## reaction TiCpCl3* → TiCl3* + (Cp)* on Si-terminated C54-TiSi2(111) precovered with 17.6 Ti per nm², surface cell area 1.36 nm²
RPBE//rev-vdW-DF2 results
remark: the program warned about an electronic state; an adsorbed state may be short-lived; it may split as it lands; DFT didn't follow the whole path
energy barrier for the surface reaction from the adsorbed initial state: 0.91 eV

## GaN(0001) with 0.75 ML F (relative to top-layer Ga), ligand transfer F* + Hacac → acac* + HF, which hands acac to a top Ga atom (originally bonded to 3 N and 3 F), 1.40 nm² surface cell
ωB97M-V//r2SCAN+rVV10 results
remark: not checked against measurements; other bonds change too; the polar slab has an unscreened field
reaction energy at infinite separation of both reactants and products: -1.75 eV
energy of the adsorbed products relative to the separated reactants, before desorption: -2.99 eV
E_des of the gaseous product: 1.24 eV

## elementary step SiCl₄* → SiCl₃* + Cl* on NbSi₂(10-12) (Si termination) with CH₃O pre-adsorbed at 3.9 per nm², surface cell area 1.53 nm²
RPBE//rev-vdW-DF2 results
remark: the reactant is unbound in this method, so this means little
energy barrier for the surface reaction from the adsorbed initial state: 1.16 eV

## MoCo₂B₄ (No. 71)
r2SCAN with spin–orbit coupling + Boltzmann transport results
remark: the same calculation in r2SCAN missed its lab check
ρ_a(295 K), phonon-limited: 10.9 μΩ·cm
electrical resistivity due to phonon scattering at 295 K, current along b: 8.92 μΩ·cm
ρ_c(295 K), phonon-limited: 15.0 μΩ·cm
phonon-limited electrical resistivity at 295 K, averaged over directions: 11.1 μΩ·cm

## α-cristobalite SiO₂(101) slab with 4.9 single Si–OH groups per square nanometer of surface, reaction O-WF5* + AcOH → O-WF4(OAc)* + HF (co-reactant's ligand exchange; following O-H* + WF6 → O-WF5* + HF; the grafted W is bonded to one O of the surface), 1.63 nm² supercell
r2SCAN+rVV10 results
product bond length r(W–O) for the newly formed bond: 1.87 Å

## clean rutile SnO₂ (110) surface, ordered monolayer of the phosphonic acid C11H26NO3P (R-PO(OH)2 → RPO3H* + H*, R = 11-aminoundecyl, H* on a surface anion), surface density 2.33 molecules per nm², 1 in each cell
optB88-vdW on rev-vdW-DF2 geometries results
remark: this kind of calculation missed its lab check; sensitive to the slab's thickness; such changes were mostly too negative; protons moved, so the layer isn't quite the equation's product; may be far off, as the layer closes the slab's gap
Φ_coated − Φ_uncoated (step in E_vac at zero band bending): -1.41 eV

## polar o-Hf₀.₂₅Zr₀.₇₅O₂ with 3.12% of the cations replaced by Ge, zero stress, single Zr₂₄Hf₇GeO₆₄ SQS, homogeneous polarization switching via Pbcm, O ions crossing the cation planes
DFT-r2SCAN results
remark: not checked against measurements
ferroelectric switching barrier: 157.5 meV per formula unit
energy of the switched state relative to the initial state, with the dopant sites unchanged: -0.2 meV per formula unit
spontaneous polarization P_s (half the switched charge along c): 73.1 μC/cm²

## amorphous In-Ga-Zn oxide (In:Ga:Zn = 1:4:1), Ga atom (with a share of the trapped electrons; neighbours O at 1.88, 1.89 and 2.01 Å; nearest metal Ga at 2.43 Å; 1.48 Å from the defect) at an O vacancy (charge 0; the missing O was bonded to 3 Ga; nearest metals Ga at 1.5 Å, Ga at 1.6 Å, Ga at 2.6 Å, Ga at 3.5 Å and Zn at 3.5 Å)
DFT-r2SCAN results
remark: not checked against measurements; a learned potential made the glass; with the core hole its sign may differ
Ga 1s BE shift (initial state only) vs. mean Ga BE of the defect-free film: -0.02 eV
Ga 1s binding energy shift in the initial-state approximation, relative to the same atom without the defect: -0.09 eV

## amorphous InGaO_x (In/Ga = 1/2), Ga atom (neighbours O at 1.81, 1.85, 1.98 and 1.98 Å; nearest metal In at 2.90 Å; 4.48 Å from the defect) at an O vacancy holding one H (charge 0; as H on metal; the missing O was bonded to 1 In and 2 Ga; nearest metals Ga at 1.7 Å, Ga at 1.9 Å, Ga at 3.0 Å, Ga at 3.2 Å and In at 3.3 Å)
LAK on r2SCAN geometries results
remark: not checked against measurements; a learned potential made the glass; it may ionize in a larger cell; the isotropic part lacks core polarization; this form is never the stable one in HSE06
isotropic component of the ⁶⁹Ga hyperfine coupling tensor: 1107 MHz
principal hyperfine parameter A_ii(⁶⁹Ga), smallest by absolute value: 1058 MHz
principal value of A(⁶⁹Ga) with the second-largest magnitude: 1060 MHz
⁶⁹Ga hyperfine tensor eigenvalue of greatest magnitude: 1204 MHz

## bare Mo(110), band of the antisymmetric stretch of H bonded to Mo and Si (mixed with the symmetric stretch of H bonded to Mo and Si; the lower in wavenumber of 2 such; one mode per cell) at the reacting site before the step SiH2Cl* → SiH2* + Cl* (earlier: SiH2Cl2 dissociates at its bond to Cl), 1.1 nm² cell
r2SCAN+rVV10 results
remark: such values missed their lab check in r2SCAN+rVV10
harmonic frequency: 1020 cm^-1
harmonic vibrational frequency upon H-to-D isotopic substitution: 731 cm^-1

## surface-chlorinated monoclinic HfO₂(-111) (Cl coverage: 9.2 atoms/nm²), reaction Hf* + Cl* + CF3COOH(g) → Hf(CF3COO)* + HCl(g) at a top Hf atom (originally bonded to 4 O and 3 Cl), 1.31 nm² surface cell
RPBE//r2SCAN+rVV10 results
remark: not checked against measurements; includes the strain of a crowded layer; may include a rearrangement of the surface
ligand-uptake reaction energy: -1.94 eV

## bare, distorted (100) surface of cubic TaN, O atom (bonded to C and Si) of intact adsorbed Si(OEt)4, adsorbate coverage of 0.65 per nm²
RPBE ΔSCF on r2SCAN+rVV10 geometries results
remark: not checked against measurements; the thin slab distorts; the surface is metastable, as it has a lower form; the slab is probably too thin, so it may be 0.4 eV off; the hole is probably overscreened in this small cell
core-level O 1s binding-energy shift (relative to O bonded to C and Si in gaseous Si(OEt)4, after adding the adsorbate-free surface's work function): -0.87 eV